Computed values

Formula & Space group & Case & Theory & Remark & Result \\
\hline
Ti$_{2}$AgGa & Fm-3m & - & PBEsol & - & lowest zone-center optical phonon frequency (negative if imaginary) 119.8 cm⁻¹ \\
cubic Hf$_{3}$N$_{4}$ & - & +3% uniaxial strain along [110] & HISS & - & lowest zone-center optical phonon frequency (negative if imaginary) 89.44 cm⁻¹ \\
AgMnO$_{2}$ & C2/m & +2% biaxial strain in the (100) plane & PET-OMat-S (machine-learned potential) & not the ground state & lowest zone-center optical phonon frequency (negative if imaginary) 90.47 cm⁻¹ \\
ordered TaGe$_{0.5}$Si$_{1.5}$ & Amm2 & - & PET-MAD-S 1.6 (machine-learned potential) & - & lowest zone-center optical phonon frequency (negative if imaginary) 126.9 cm⁻¹ \\
NaBaAgSnS$_{4}$ & I-4 & at 1 GPa & r2SCAN & - & lowest zone-center optical phonon frequency (negative if imaginary) 33.52 cm⁻¹; ε$_{∞}$ (isotropic average) 5.149; polarization-averaged long-wavelength refractive index 2.269; signed birefringence (n$_{ε}$ − n$_{ω}$) -0.102 \\
HfMoGe & Pnma & +4.5% biaxial strain in the (100) plane & PBEsol & - & lowest zone-center optical phonon frequency (negative if imaginary) 70.81 cm⁻¹ \\
ordered Cd$_{0.2}$Hg$_{0.4}$Zn$_{0.4}$Se & R3m & +1.2% biaxial strain in the (0001) plane & PBEsol & - & lowest zone-center optical phonon frequency (negative if imaginary) 19.06 cm⁻¹ \\
Mg$_{2}$Sc$_{2}$Pt$_{4}$B & I4/mmm & - & PBEsol & - & lowest zone-center optical phonon frequency (negative if imaginary) -38.05 cm⁻¹ \\